Simulation summary

Crystal & Case & Theory & Remark & Fermi-referenced Co 2p3/2 XPS binding energy calibrated to a single measured peak [eV] \\
\hline
pristine CoSi2(111) terminated by a complete Si–Co–Si triple layer & surface Co atom (bonded to 7 Si, and to I of the adsorbate; 0.5 Å below the adsorbate-free surface's top heavy atom; one of 2 alike) beside reacted SiH2I2 (split into SiH2 (on Co and Si) and 2 × I (on Co and Si)), coverage 0.91 per nm² & RPBE ΔSCF on r2SCAN+rVV10 geometries & its lab check passed, but had no case like this; its calibration, in a metal, may not carry over; other products may be lower & 778.42 \\
bare Co(0001) & surface Co atom (bonded to 9 Co, and to N of the adsorbate; 0.2 Å above the adsorbate-free surface's top heavy atom) beside reacted N2O (split into N2 (on Co) and O (on Co)), coverage 1.19 per nm² & r2SCAN ΔSCF on r2SCAN+rVV10 geometries & its calibration, in a metal, may not carry over; other products may be lower; about the mean of a spin-split line & 778.36 \\